Relaxed structures from a DFT study of Cl on C's site next to interstitial O in SiC (P63mc); 4H polytype

They can include metastable forms, forms that only their symmetry keeps from distorting, and reference structures, such as a clean host or a free molecule. Many lattices were held, and may come from another functional. Learned potentials proposed many of the starting structures, and made any amorphous part.

A supercell with the defect (47 C, 1 Cl, 1 O and 48 Si atoms, net moment 1 μB), relaxed in r2SCAN:
97
Lattice="9.2337 5.3311 0 -9.2337 5.3311 0 0 5.3311 10.0772" pbc="T T T"
Si 0.012 0.015 0.01
Si 4.596 2.665 0.017
Si -3.096 5.318 0.004
Si 0.029 5.316 0.02
Si 3.077 5.333 0
Si 6.149 5.358 0.031
Si 1.565 7.995 0.022
Si 4.618 7.992 0.006
C -1.539 2.665 1.905
C 1.553 2.673 1.878
C -6.159 5.33 1.886
C -3.094 5.331 1.879
C 0.028 5.334 1.891
C 3.08 5.331 1.89
C 6.155 5.337 1.911
C -4.622 7.995 1.898
C -1.537 7.994 1.872
C 1.546 7.998 1.899
C 4.61 7.994 1.898
C 0.004 10.652 1.88
Si 0.039 1.758 2.466
Si -4.625 4.445 2.519
Si 1.551 4.441 2.53
Si 4.612 4.437 2.525
Si -1.535 4.485 2.463
Si -6.151 7.102 2.518
Si -3.079 7.107 2.515
Si 0.006 7.113 2.513
Si 3.074 7.102 2.528
Si 6.129 7.097 2.515
Si -1.535 9.766 2.515
Si 1.545 9.774 2.524
C -1.535 4.486 4.334
C 0.043 12.416 4.335
C 1.55 4.442 4.42
C -6.149 7.101 4.402
C -3.074 7.093 4.413
C 0.003 7.114 4.399
C 3.066 7.105 4.408
C 6.136 7.097 4.437
C -4.621 9.758 4.406
C -1.533 9.756 4.401
C 1.531 9.778 4.418
C 4.606 9.78 4.404
Si 7.719 8.007 4.615
Si -3.087 5.315 5.035
Si 0.02 5.352 5.023
Si -7.666 7.998 5.026
Si -4.615 7.981 5.039
Si -1.538 7.979 5.042
Si 1.53 8.004 5.041
Si 4.571 8.022 5.046
Si -3.076 10.609 5.042
Si -0.016 10.661 5.036
Si 3.065 10.669 5.045
Si 3.096 5.338 5.059
Cl 8.151 8.254 6.655
C 0.053 5.436 6.904
C -4.611 7.927 6.922
C -1.544 7.948 6.928
C 1.487 8.038 6.924
C 4.411 8.068 6.883
C -3.12 10.448 6.882
C 6.163 10.588 6.934
C -6.099 10.694 6.926
C -0.06 10.7 6.934
C 3.036 10.681 6.93
C 1.655 13.32 6.904
Si -3.098 8.77 7.549
Si 2.97 8.93 7.549
Si -4.512 11.614 7.539
Si -1.527 6.185 7.563
Si 1.598 6.267 7.558
Si -6.088 8.914 7.562
Si -0.042 8.882 7.559
Si 4.593 11.518 7.559
Si 1.517 11.579 7.562
Si 5.895 8.862 7.675
Si -8.663 9.212 7.73
Si -1.689 11.338 7.67
O -2.846 12.575 7.702
C 3.062 8.899 9.448
C -1.536 6.214 9.462
C 1.549 6.238 9.457
C -6.136 8.888 9.462
C -3.082 8.864 9.453
C -0.004 8.881 9.458
C 6.122 8.941 9.521
C -1.507 11.493 9.516
C -4.618 11.556 9.452
C 1.54 11.561 9.456
C 4.612 11.552 9.459
C 0.025 14.227 9.468
Si -1.542 7.992 10.072
Si 1.544 8.006 10.071
Si -6.147 10.669 10.068
Si -1.548 13.321 10.05

A supercell with the defect (47 C, 1 Cl, 1 O and 48 Si atoms, net moment 1 μB), relaxed in HSE06:
97
Lattice="9.2337 5.3311 0 -9.2337 5.3311 0 0 5.3311 10.0772" pbc="T T T"
Si 0.012 0.014 0.009
Si 4.596 2.664 0.017
Si -3.097 5.317 0.003
Si 0.03 5.316 0.02
Si 3.076 5.333 0
Si 6.148 5.358 0.031
Si 1.564 7.996 0.022
Si 4.617 7.992 0.005
C -1.539 2.665 1.907
C 1.553 2.673 1.877
C -6.159 5.33 1.885
C -3.095 5.331 1.878
C 0.028 5.334 1.891
C 3.08 5.331 1.89
C 6.155 5.336 1.912
C -4.623 7.994 1.898
C -1.537 7.994 1.873
C 1.546 7.998 1.899
C 4.609 7.994 1.898
C 0.004 10.651 1.879
Si 0.04 1.757 2.464
Si -4.626 4.444 2.519
Si 1.551 4.441 2.53
Si 4.611 4.436 2.525
Si -1.536 4.486 2.461
Si -6.152 7.101 2.518
Si -3.079 7.106 2.515
Si 0.005 7.113 2.514
Si 3.074 7.101 2.529
Si 6.127 7.097 2.514
Si -1.536 9.766 2.515
Si 1.544 9.774 2.523
C -1.535 4.487 4.332
C 0.044 12.415 4.332
C 1.55 4.442 4.42
C -6.15 7.101 4.402
C -3.074 7.092 4.413
C 0.002 7.113 4.4
C 3.066 7.105 4.409
C 6.136 7.097 4.435
C -4.621 9.758 4.407
C -1.533 9.756 4.402
C 1.531 9.779 4.418
C 4.606 9.78 4.405
Si 7.719 8.007 4.607
Si -3.086 5.314 5.035
Si 0.02 5.351 5.024
Si -7.667 7.998 5.027
Si -4.614 7.98 5.039
Si -1.538 7.979 5.042
Si 1.53 8.004 5.04
Si 4.572 8.021 5.045
Si -3.077 10.61 5.041
Si -0.016 10.661 5.036
Si 3.065 10.668 5.045
Si 3.095 5.337 5.06
Cl 8.157 8.257 6.644
C 0.056 5.436 6.907
C -4.608 7.925 6.922
C -1.544 7.949 6.929
C 1.487 8.041 6.924
C 4.413 8.065 6.885
C -3.123 10.452 6.884
C 6.164 10.585 6.935
C -6.1 10.693 6.928
C -0.062 10.703 6.935
C 3.037 10.681 6.93
C 1.657 13.322 6.907
Si -3.097 8.77 7.55
Si 2.971 8.931 7.549
Si -4.514 11.614 7.539
Si -1.526 6.185 7.564
Si 1.599 6.273 7.557
Si -6.082 8.912 7.561
Si -0.043 8.885 7.559
Si 4.594 11.516 7.559
Si 1.517 11.58 7.563
Si 5.894 8.861 7.678
Si -8.663 9.212 7.733
Si -1.691 11.338 7.673
O -2.834 12.582 7.702
C 3.062 8.899 9.448
C -1.536 6.215 9.462
C 1.549 6.238 9.456
C -6.137 8.888 9.46
C -3.082 8.864 9.454
C -0.005 8.881 9.459
C 6.12 8.941 9.523
C -1.509 11.492 9.518
C -4.617 11.557 9.451
C 1.54 11.561 9.457
C 4.612 11.552 9.459
C 0.024 14.226 9.469
Si -1.542 7.992 10.073
Si 1.544 8.006 10.071
Si -6.148 10.669 10.066
Si -1.549 13.32 10.05

A supercell with the defect (47 C, 1 Cl, 1 O and 48 Si atoms, net moment 1 μB), relaxed in PBEsol:
97
Lattice="9.2337 5.3311 0 -9.2337 5.3311 0 0 5.3311 10.0772" pbc="T T T"
Si 0.012 0.017 0.009
Si 4.598 2.665 0.014
Si -3.096 5.32 0
Si 0.033 5.317 0.022
Si 3.078 5.334 0.001
Si 6.15 5.361 0.033
Si 1.567 7.996 0.022
Si 4.617 7.994 0.005
C -1.54 2.666 1.911
C 1.553 2.673 1.877
C -6.159 5.331 1.884
C -3.095 5.333 1.877
C 0.031 5.334 1.894
C 3.08 5.331 1.89
C 6.156 5.336 1.914
C -4.622 7.995 1.897
C -1.536 7.994 1.87
C 1.546 7.999 1.899
C 4.607 7.996 1.897
C 0.004 10.651 1.88
Si 0.041 1.758 2.466
Si -4.625 4.446 2.519
Si 1.552 4.44 2.532
Si 4.611 4.436 2.526
Si -1.535 4.488 2.462
Si -6.152 7.102 2.519
Si -3.078 7.108 2.514
Si 0.005 7.114 2.515
Si 3.073 7.101 2.53
Si 6.125 7.097 2.516
Si -1.535 9.766 2.516
Si 1.545 9.774 2.524
C -1.535 4.488 4.337
C 0.048 12.412 4.338
C 1.55 4.44 4.423
C -6.15 7.1 4.403
C -3.074 7.093 4.411
C 0.003 7.112 4.401
C 3.064 7.102 4.409
C 6.129 7.093 4.436
C -4.623 9.756 4.407
C -1.532 9.755 4.402
C 1.532 9.777 4.418
C 4.607 9.779 4.404
Si 7.715 8.002 4.591
Si -3.086 5.316 5.035
Si 0.02 5.35 5.026
Si -7.668 7.997 5.03
Si -4.614 7.98 5.037
Si -1.538 7.978 5.043
Si 1.53 8.003 5.039
Si 4.571 8.019 5.045
Si -3.078 10.61 5.041
Si -0.014 10.66 5.038
Si 3.066 10.668 5.045
Si 3.094 5.336 5.063
Cl 8.148 8.25 6.657
C 0.062 5.435 6.913
C -4.607 7.92 6.92
C -1.542 7.947 6.928
C 1.484 8.044 6.923
C 4.406 8.067 6.882
C -3.125 10.446 6.881
C 6.166 10.59 6.933
C -6.106 10.689 6.935
C -0.055 10.701 6.934
C 3.037 10.684 6.929
C 1.659 13.328 6.913
Si -4.514 11.614 7.536
Si -1.526 6.185 7.564
Si 1.601 6.285 7.555
Si -3.094 8.766 7.553
Si -6.07 8.908 7.559
Si -0.046 8.888 7.561
Si 2.967 8.937 7.552
Si 4.596 11.511 7.559
Si 1.517 11.579 7.563
Si 5.888 8.872 7.674
Si -8.701 9.191 7.72
Si -1.682 11.329 7.667
O -2.85 12.574 7.7
C 3.063 8.9 9.448
C -4.618 11.558 9.448
C -1.535 6.217 9.462
C 1.55 6.237 9.453
C -6.139 8.891 9.457
C -3.081 8.866 9.454
C -0.004 8.883 9.46
C 6.124 8.944 9.523
C -1.504 11.496 9.516
C 1.543 11.563 9.456
C 4.614 11.554 9.458
C 0.026 14.229 9.47
Si -1.549 13.321 10.048
Si -1.542 7.995 10.075
Si 1.544 8.006 10.071
Si -6.145 10.67 10.067

A supercell with the defect (47 C, 1 Cl, 1 O and 48 Si atoms, net moment 1 μB), relaxed in RPBE:
97
Lattice="9.2337 5.3311 0 -9.2337 5.3311 0 0 5.3311 10.0772" pbc="T T T"
Si 0.011 0.015 0.008
Si 4.597 2.665 0.015
Si -3.096 5.319 0.001
Si 0.033 5.316 0.022
Si 3.077 5.334 0
Si 6.149 5.362 0.034
Si 1.565 7.995 0.021
Si 4.617 7.993 0.006
C -1.54 2.665 1.91
C 1.554 2.673 1.877
C -6.16 5.33 1.885
C -3.096 5.332 1.877
C 0.031 5.334 1.894
C 3.08 5.331 1.89
C 6.156 5.336 1.914
C -4.622 7.995 1.897
C -1.537 7.994 1.871
C 1.546 7.999 1.899
C 4.608 7.996 1.898
C 0.004 10.65 1.879
Si 0.041 1.757 2.465
Si -4.625 4.446 2.519
Si 1.552 4.44 2.532
Si 4.611 4.436 2.525
Si -1.535 4.488 2.461
Si -6.151 7.101 2.518
Si -3.078 7.107 2.514
Si 0.005 7.114 2.515
Si 3.073 7.101 2.529
Si 6.126 7.097 2.517
Si -1.535 9.765 2.516
Si 1.545 9.774 2.524
C -1.535 4.49 4.335
C 0.048 12.412 4.336
C 1.55 4.44 4.422
C -6.149 7.1 4.402
C -3.074 7.094 4.411
C 0.003 7.113 4.4
C 3.064 7.103 4.408
C 6.131 7.094 4.438
C -4.623 9.757 4.406
C -1.532 9.755 4.401
C 1.532 9.777 4.418
C 4.607 9.78 4.404
Si 7.717 8.004 4.594
Si -3.086 5.317 5.035
Si 0.02 5.351 5.025
Si -7.667 7.997 5.028
Si -4.614 7.98 5.037
Si -1.538 7.979 5.042
Si 1.53 8.003 5.039
Si 4.571 8.02 5.044
Si -3.077 10.61 5.04
Si -0.013 10.66 5.037
Si 3.066 10.668 5.045
Si 3.094 5.336 5.061
Cl 8.152 8.253 6.654
C 0.058 5.438 6.909
C -4.608 7.922 6.921
C -1.542 7.948 6.928
C 1.484 8.043 6.923
C 4.406 8.067 6.882
C -3.124 10.446 6.88
C 6.165 10.591 6.933
C -6.104 10.69 6.932
C -0.055 10.7 6.934
C 3.037 10.683 6.93
C 1.66 13.323 6.909
Si -4.516 11.613 7.536
Si -1.527 6.186 7.564
Si 1.6 6.279 7.556
Si -3.095 8.766 7.553
Si -6.075 8.91 7.56
Si -0.045 8.887 7.561
Si 2.968 8.935 7.552
Si 4.595 11.513 7.559
Si 1.518 11.579 7.563
Si 5.888 8.874 7.675
Si -8.681 9.202 7.727
Si -1.682 11.327 7.669
O -2.846 12.576 7.704
C 3.063 8.899 9.448
C -4.619 11.557 9.45
C -1.536 6.216 9.462
C 1.549 6.236 9.454
C -6.139 8.89 9.459
C -3.082 8.865 9.454
C -0.004 8.882 9.459
C 6.123 8.945 9.525
C -1.504 11.494 9.518
C 1.542 11.561 9.455
C 4.613 11.553 9.458
C 0.022 14.226 9.469
Si -1.55 13.32 10.049
Si -1.542 7.994 10.074
Si 1.544 8.006 10.071
Si -6.147 10.669 10.067
